HSE06 run on interstitial H near the interface of SiO2 on relaxed Si0.25Ge0.75(001), 8.6 Å into Si0.25Ge0.75 from interface 1, bonded to 1 Ge + 1 Si at charge +1 and to 1 Si at charge -1 (remark: one site in one model; a metastable level; this method missed its lab check) finished: ε(0/-1) − E_VBM, a-SiO2 = 4.47 eV, E_C − E_t (0/-1, a-SiO2) = 3.00 eV
r2SCAN run on non-crystalline InGaZnO4 formed by cooling at 3 kelvin per picosecond, Ga atom (bonded to 5 O; 3.73 Å from the defect) at interstitial H (charge +1; as a hydroxyl; nearest metals In at 2.6 Å, In at 2.6 Å, In at 2.6 Å, Zn at 2.7 Å and Zn at 3.0 Å) (remark: not checked against measurements; a learned potential made the glass; without the cell's charged background, about 0.2 eV higher per unit of positive charge; with the core hole its sign may differ) finished: Ga 1s BE shift (initial state only) vs. mean Ga BE of the defect-free film = -0.19 eV, initial-state Ga 1s core-level binding energy shift relative to the same atom in the defect-free structure = 0.05 eV
r2SCAN+rVV10 run on hydroxylated wurtzite ZnO(0001), with 5.6 bridging OH per nm², surface O atom (bonded to Zn, and to Zn of the adsorbate; accepting an H bond from O; 0.7 Å above the adsorbate-free surface's top heavy atom) beside the adsorbed product of the step O-ZnEt* + H2O2 → O-Zn(OEt)* + H2O (earlier: ZnEt2 binds at O-H and loses Et as C2H6), coverage 0.92 per nm² (remark: the slab has an unscreened polarization field; the product may have lower forms) finished: O–Zn bond length = 1.90 angstrom, bond length between surface O and adsorbate Zn = 1.81 angstrom, H···A hydrogen-bond length (accepted from O) = 1.87 angstrom
r2SCAN+rVV10//rev-vdW-DF2 run on reaction Ni(acac)2(g) + SiH3CH3(g) → NiSi(s) + 2 Hacac(g) + 1/5 CH2CCHCCH(g) + 8/5 H2(g), Hacac: acetylacetone (enol), acac: acetylacetonate (remark: this method missed its lab check, putting depositions too far uphill) finished: ZPE-uncorrected reaction energy (electronic energies only) = 0.29 eV, thermodynamic driving force as ΔG of reaction at 200 °C, each gas at 1 bar = -1.05 eV, thermodynamic driving force as ΔG of reaction at 300 °C, each gas at 1 bar = -1.29 eV, thermodynamic driving force as ΔG of reaction at 400 °C, each gas at 1 bar = -1.54 eV
HSE06 run on hexagonal lanthana, defect pair of Hf substituting for La and an O vacancy, charge -3, spin 1, on the O site with 4 La at a mean 2.39 Å, about Cs symmetry, nucleus: La with 7 O at 2.39 to 2.82 Å, 6.58 Å from the atom with the most spin (remark: the ground state is unsure) finished: spin density integrated over the atom's Voronoi cell = -0.010 electrons, PAW-sphere p spin population of the atom = -0.001 electrons, d-orbital spin population in the atom's PAW sphere = -0.005 electrons
rev-vdW-DF2 run on clean GaN(10-10) surface, ordered monolayer of the carboxylic acid C8H8O2 (R-COOH → RCOO* + H*, R = benzyl, H* on a surface anion), 2-molecule cell, 2.43 molecules/nm² (remark: this kind of calculation missed its lab check) finished: SAM thickness (uncoated surface's top atom to molecules' top atom, H atoms excluded) = 4.7 angstrom
transition-state theory on CCSD(T)//PBE0-D3(BJ) run on gas-phase reaction Sc(OMe)3 → ScH(OMe)2 + HCHO (remark: not checked against measurements; the saddle lies below the separated products) finished: log10 of the high-pressure-limit unimolecular rate constant k∞ in s⁻¹ at 200 °C = -11.4, log10 of the high-pressure-limit unimolecular rate constant k∞ in s⁻¹ at 300 °C = -6.2, log10 of the high-pressure-limit unimolecular rate constant k∞ in s⁻¹ at 400 °C = -2.5
r2SCAN run on amorphous oxide of In and Zn in the atomic ratio 5:1, O atom (bonded to 4 In; 2.39 Å from the defect) at an O vacancy with one H 4.1 Å away (charge +1; as H on metal; the missing O was bonded to 4 In; the metals nearest to the vacant site are In at 2.2 Å, In at 2.3 Å, In at 2.5 Å, In at 2.7 Å and Zn at 2.9 Å) (remark: not checked against measurements; a learned potential made the glass; without the cell's charged background, about 0.2 eV higher per unit of positive charge; with the core hole its sign may differ) finished: O 1s BE shift (initial state only) vs. mean O BE of the defect-free film = 0.31 eV, initial-state O 1s core-level binding energy shift relative to the same atom in the defect-free structure = -0.32 eV
HSE06 run on an N dangling bond (backed by two Si) with O in place of the N near the interface of Si2N2O on Si(001), 0.4 Å into the amorphous Si2N2O from interface 1 (remark: one site in one model) finished: total spin magnetic moment (q = +1) = 1 Bohr magnetons, d(O–Si), shortest bond of the O atom, q = +1 = 1.645 angstrom, atomic charge of O in the intrinsic atomic orbital basis, charge state +1 = -0.89 e, peak single-atom spin from Hirshfeld population analysis, on Si, in the +1 charge state = 0.22 Bohr magnetons
a mean-field microkinetic model on rev-vdW-DF2 (worse than guessing on published processes) run on thermal ALD of Mo on Mo(111) from Mo((CH3)3CN)2(N(CH3)2)2, then HCOOH, doses: 10 Pa for 2 s then 100 Pa for 10 s, with 5 s purges (remark: this model missed its lab check; the model has no sink for the precursor's carbon, so any that stays limits growth; saturation is unsure, as dense layers rebuild the surface; no growth of Mo, with solid MoC favoured; that may be false, as this functional puts deposition too far uphill) finished: net Mo gain per ALD cycle at a substrate temperature of 200 °C = 0.13 atoms/nm²
r2SCAN+rVV10 run on α-quartz SiO2(10-10) surface with 7.6 vicinal Si-OH groups per nm², etch step (*O)3Si(OH) + H2O(g) → (*O)2Si(OH)2 + *OH (H2O breaking the Si-O back bond), computational cell spanning 1.31 nm² in the surface plane (remark: charges from the smooth valence density) finished: Bader effective charge of the reacting Si atom at the reaction's saddle point = 3.24 e, Bader effective charge of the reacting H atom at the reaction's saddle point = 0.66 e
r2SCAN+rVV10 run on hydroxylated α-phase Al2O3(0001) at 5.1 terminal plus 5.1 bridging OH per nm², reaction O-H* + MgCp2 → O-Mg(C5H5)* + CpH (first ligand exchange), calculated in a cell of 1.37 square nanometers (remark: this method missed its lab check on barriers; other bonds change too) finished: intrinsic activation energy (adsorbed state to transition state) = 0.63 eV, TS energy relative to isolated reactants = -0.90 eV, backward activation energy from the adsorbed product complex = 0.94 eV
HSE06 (relaxed in HSE06) run on Cl interstitial in 4:2:3 (In:Ga:Zn) amorphous In-Ga-Zn oxide, average over sites (remark: a learned potential made the glass; not checked against measurements; a lower hop is often missed; one hop doesn't show how mobile it is) finished: minimum migration barrier for a single Cl hop in the -1 charge state = 1.17 eV
optB86b-vdW run on SnSSe (S-Sn-Se upward) on ZrSe2, AbC AcB stacked heterobilayer, stacking written from the bottom layer up, anion sites capitalized, lattice mismatch fully accommodated by strain (remark: not checked against measurements; rough, as the gap is nearly or fully closed) finished: electrostatic potential difference (vacuum above minus vacuum below) = 337.9 mV, rigid-layer shear mode frequency = 16.9 cm⁻¹, rigid-layer breathing mode frequency = 31.6 cm⁻¹
HSE06 run on O-for-N substitution at a dangling-bond N back-bonded to two Si, near the Si3N4/Al0.25Ga0.75N interface on the polar faces, Al0.25Ga0.75N(000-1)/a-Si3N4, N face, interface 2, distance 1.8 Å into a-Si3N4 (remark: one site in one model) finished: total spin magnetic moment (q = -1) = 1 Bohr magnetons, d(O–Si), shortest bond of the O atom, q = -1 = 1.542 angstrom, atomic charge of O in the intrinsic atomic orbital basis, charge state -1 = -0.96 e, peak single-atom spin from Hirshfeld population analysis, on Si, in the -1 charge state = 0.46 Bohr magnetons
r2SCAN run on ScAl [Pm-3m], vacancy-assisted In migration, from substitutional In on the Sc sublattice plus an Sc vacancy, the most stable pair having In on an Al site (remark: this method missed its lab check; the whole cell distorts, so it may depend on the cell's size; an upper bound) finished: E_a for diffusion at constant c_v = 1.34 eV